- Hf2ZrC (C2/m): MACE-MPA-0 (machine-learned potential) volume 18.3 Å3/atom
- V2NiCu (P4/mmm): MACE-MPA-0 (machine-learned potential) volume 12.5 Å3/atom
- HfMoSn2S8 (C2/m): DFT-PBEsol volume 22.3 Å3/atom
- Ga2BAs3 (P3m1): DFT-PBEsol volume 19.6 Å3/atom
- V2MoCr (F-43m), +1.5% biaxial strain in the (001) plane: HSE12s volume 13.2 Å3/atom
- Cu2MoBr6 (R-3): HSE06+D3(BJ) volume 24.5 Å3/atom
- SrMgIn2 (Fm-3m): sX-LDA volume 26.7 Å3/atom
- MgLaScIn (Imm2): DFT-r2SCAN volume 26.6 Å3/atom